DFT results

Crystal	Space group	Method	Remark	Result
NbSi6C7	R3m, #160	MACE-MPA-0 (machine-learned potential)	-	c44 109.7 GPa; νH 0.242
GaScIn2O6	R3, #146	MACE-MPA-0 (machine-learned potential)	-	c44 63.57 GPa; maximum phonon frequency at Γ (simulation cell) 597.8 cm⁻¹; mixing energy relative to GaIn3O6 and GaSc3O6 in the R3 structure 12.95 meV/atom; νH 0.315; longitudinal acoustic velocity (polycrystalline average) 6.411 km/s; transverse wave speed cT in a polycrystalline solid 3.333 km/s
ordered In0.25Ga0.5Al0.25Sb	P3m1, #156	DFT-PBEsol	doubtful	c44 20.40 GPa; νH 0.290; estimated Vickers hardness (empirical correlation) 3.566 GPa; longitudinal acoustic velocity (polycrystalline average) 3.891 km/s; transverse wave speed cT in a polycrystalline solid 2.116 km/s; elastic-constant Debye temperature TD 225.6 K
GeSe	R3m, #160	rVV10	-	c44 25.35 GPa; νH 0.253; longitudinal acoustic velocity (polycrystalline average) 3.631 km/s; transverse wave speed cT in a polycrystalline solid 2.087 km/s; elastic-constant Debye temperature TD 237.1 K
ordered Ga0.4Al0.6As0.8Sb0.2	R3m, #160	DFT-PBE	-	c44 32.82 GPa
B2NP	P3m1	PET-OMAD-S (machine-learned potential)	-	c44 157.3 GPa; νH 0.198; estimated Vickers hardness (empirical correlation) 24.38 GPa; longitudinal acoustic velocity (polycrystalline average) 11.60 km/s; transverse wave speed cT in a polycrystalline solid 7.118 km/s; elastic-constant Debye temperature TD 1138 K
MnCoNi	P3m1	MACE-MPA-0 (machine-learned potential)	-	c44 75.25 GPa; νH 0.270; longitudinal acoustic velocity (polycrystalline average) 5.460 km/s; transverse wave speed cT in a polycrystalline solid 3.064 km/s; elastic-constant Debye temperature TD 457.2 K
SrCa2F6	I4/mmm, #139	PET-MAD-S 1.6 (machine-learned potential)	-	c44 34.12 GPa
ordered In0.5Al0.375Ga0.125As0.5Sb0.5	R3m, #160	PET-MAD-S 1.6 (machine-learned potential)	-	c44 22.47 GPa; maximum phonon frequency at Γ (simulation cell) 346.8 cm⁻¹; mixing energy relative to InGaAsSb and InAlAsSb in the R3m structure 1.087 meV/atom
ordered YInAl1.5Ga0.5O6	R3, #146	SevenNet-l3i5+D3(BJ) (machine-learned potential)	-	c44 73.03 GPa; maximum phonon frequency at Γ (simulation cell) 705.1 cm⁻¹; mixing energy relative to YInGa2O6 and YInAl2O6 in the R3 structure 0.880 meV/atom; νH 0.314; longitudinal acoustic velocity (polycrystalline average) 7.037 km/s; transverse wave speed cT in a polycrystalline solid 3.666 km/s
ScIn3O6	R3, #146	SevenNet-l3i5 (machine-learned potential)	-	c44 60.58 GPa; νH 0.326; longitudinal acoustic velocity (polycrystalline average) 6.171 km/s; transverse wave speed cT in a polycrystalline solid 3.133 km/s; elastic-constant Debye temperature TD 445.3 K
RhCo2	P3m1	PET-OMat-S (machine-learned potential)	-	c44 86.33 GPa; νH 0.248